DFT results

At the DFT-HSE06 level, the (100) facet of InZn2AuLa (I-4m2) (film thickness 6.5 Å) (remark: doubtful) shows a density of states within about 0.2 eV of the Fermi level of 0.604 states/eV per atom.
According to DFT-HSE06, neutral interstitial F in AgKFr2F6 (Fm-3m) (30-atom host supercell, chemical potentials taken from the elemental phases) (remark: doubtful: it includes the strain energy of another functional's geometry) has a formation energy of -0.78 eV.
At the DFT-HSE06 level, the (110) surface of V5Mo3 (P4/mmm) (8.5 Å film) (remark: doubtful: it includes the strain energy of another functional's geometry) shows a surface energy of 2.80 J/m².
At the DFT-PBEsol level, a Si-on-As substitution in Sr2Cs2PAs (P4mm) (dopant: Si, 12.5%) shows a theoretical gap between filled and empty levels of 0.136 eV.
At the DFT-PBEsol level, a N-on-O substitution (5-fold site) in FeRb3O3 (C2/m) (sublattice concentration 1/12) shows a net spin moment of the cell of 1 μB and a largest spin moment on one atom of 3.371 μB.
At the PBEsol+DMFT level, Ti3InS6 (R-3) shows a largest lasting moment of a d shell in the paramagnet of 0.141 μB, a largest instantaneous moment of a d shell of 1.481 μB and a mass enhancement of the quasiparticles of 1.156.
According to HISS, the (100) surface of Fe2Ir5Ni2 (C2/m) (10.5 Å film) (remark: not the ground state) has a density of states within about 0.2 eV of the Fermi level of 0.333 states/eV per atom, a spin polarisation near the Fermi level of -14.46 % and a largest spin moment on one atom of 3.515 μB.
At the DFT-r2SCAN level, CrLiRb2Br6 (P-3m1) shows a formation energy of -1.73 eV per atom.
According to DFT-r2SCAN, neutral interstitial Sn in SnCuSbSe3 (P21/m) (24-atom host supercell) has a largest shift of a host atom of 0.898 Å.
At the MS-B86bl level, a neutral vacant Hf site (next to 6 S) in a sheet of SnHf2S5Se (27-atom host supercell) (remark: doubtful) shows an ionization energy of 6.18 eV.
According to DFT-HSE06, a neutral O vacancy in Sr3AlO4H (I4/mcm) (36-atom cell) has a theoretical widest gap near the Fermi level of 3.124 eV and a theoretical gap between filled and empty levels of 3.124 eV.
At the N12 level, a Bi-on-S substitution (site 3 of 3) in wurtz-stannite GaCd2AgS4 (sublattice concentration 1/16) shows a net spin moment of the cell of 0.997 μB.
According to optPBE-vdW, a neutral Ni antisite on the Ti site (15-fold site) in SnNiTi10Sb4 (C2) (32-atom host supercell, chemical potentials taken from the elemental phases) (remark: doubtful: it includes the strain energy of another functional's geometry) has a formation energy of 0.80 eV.
According to EV93, the (010) surface of InBiS2 (C2/m) (9.3 Å film) has an ionization energy of 4.21 eV.
At the DFT-PBEsol level, a Cd-on-In substitution (11-fold site) in In3Cu2 (P-3m1) (sublattice concentration 1/18) shows a density of states within about 0.4 eV of the Fermi level of 0.343 states/eV per atom.
According to DFT-r2SCAN, a Ni-on-Co substitution in CoIrZrMg (F-43m) (sublattice concentration 1/8) has a density of states within about 0.4 eV of the Fermi level of 0.470 states/eV per atom, a spin polarisation near the Fermi level of -5.30 % and a largest spin moment on one atom of 1.297 μB.
According to DFT-PBEsol, Pd3HfSc2Ge3 (Amm2) (remark: without LO-TO splitting) has a highest zone-center phonon of 259 cm⁻¹.
At the N12 level, TiBrClI (P21/m) (remark: doubtful: it includes the strain energy of another functional's geometry) shows a formation energy of -1.17 eV per atom.
According to GAM, an As-on-Ge substitution (site 2 of 3) in W2Nb2Ge3Si5 (Pmm2) (sublattice concentration 1/6) has a substitution energy of 0.34 eV.
According to DFT-HSE06, the (100) facet of Nb4N5 (I4/m) (film thickness 6.8 Å) has a theoretical band gap of 0.00 eV.
According to DFT-PBEsol, the (100) facet of Ga3NPSb (Imm2) (film thickness 5.5 Å) has a density of states within about 0.2 eV of the Fermi level of 0.209 states/eV per atom.
At the TASK level, neutral interstitial Sb in Al3GaAsSb3 (Amm2) (32-atom host supercell) shows a theoretical widest gap near the Fermi level of 0.541 eV and a theoretical gap between filled and empty levels of 0.000 eV.
According to DFT-PBEsol, a Sb-on-P substitution in Ni4Nb5P4 (P-1) (sublattice concentration 1/8) has a density of states within about 0.4 eV of the Fermi level of 0.515 states/eV per atom.
According to SevenNet-l3i5 (machine-learned potential), the (100) facet of SnPd2La2 (P4/mbm) (film thickness 15.6 Å) has a surface energy of 0.80 J/m².
At the DFT-r2SCAN level, a Sb-on-Sn substitution (site 3 of 3) in BiSn3Cu4 (Pmm2) (dopant: Sb, 16.7%) shows a lattice constant a of 4.201 Å, a lattice constant b of 5.068 Å, a lattice constant c of 7.296 Å, a mean distance from the doped site to its 6 nearest neighbours of 2.693 Å and a change in volume per atom of 0.366 %.
At the r2SCAN+rVV10 level, Sn2TeSe6 (C2/m) shows a theoretical smallest direct gap of 1.165 eV.
At the DFT-HSE06 level, the (010) facet of Sc4N2Se3 (C2/m) (film thickness 7.3 Å) shows an ionization energy of 5.31 eV.
At the rMS-RPBEl level, HgCu2SiS2Se2 (Fmm2) shows an electron effective mass of 0.13 electron masses.
According to DFT-HSE06, a neutral P antisite on the Al site (next to 4 P) in Al2Ga2P3As (P3m1) (32-atom host supercell, chemical potentials taken from the elemental phases) (remark: doubtful: it includes the strain energy of another functional's geometry) has a formation energy of 3.39 eV.
According to r2SCAN+D3(BJ), the (110) facet of YK2O6I (Fm-3m) (film thickness 5.8 Å) has an electron affinity of 3.12 eV.
According to MACE-MPA-0 (machine-learned potential), Sn2Ta2TiZrTe12 (P1) (remark: doubtful: it includes the strain energy of another functional's geometry) has a formation energy of -0.42 eV per atom.
At the HSEsol level, GaAu4La2Ge3 (P-4m2) shows a density of states within about 0.4 eV of the Fermi level of 0.279 states/eV per atom.